Computed values

PBEsol0 run on In2BiLaO6 (P-3m1, #164), -2.4% biaxial (0001) strain at constant perpendicular cell length finished: calculated smallest direct gap = 4.444 eV